First-principles data

ωB97M-V/SMD//B3LYP-D4 with no outer waters predicts that the dication [In(C6H4NO2)(H2O)4]²⁺ in water (octahedral, singlet, ligand bound by 1 carboxyl O and 1 ring N; ligand, in any protonation state: picolinate) has a Wiberg bond order of the In–O(carboxyl) bond of 0.38, a WBI(In–N_ring) of 0.38, a smallest In–O(water) Wiberg bond index (WBI) of 0.30 and a greatest In–O_w Wiberg index among the water ligands of 0.32.